First-principles data

[DFT-LDA] Co2GaSn3 (space group Fmm2) (remark: doubtful: it includes the strain energy of another functional's geometry): mixing energy relative to CoSn2 and CoGa2 in the I4/mcm structure = 34.26 meV atom⁻¹
[BEEF-vdW] Co2Ga3Sn (space group Fmm2) (remark: doubtful: the cell and its end members may not have kept one structure): mixing energy relative to CoSn2 and CoGa2 in the I4/mcm structure = 42.98 meV atom⁻¹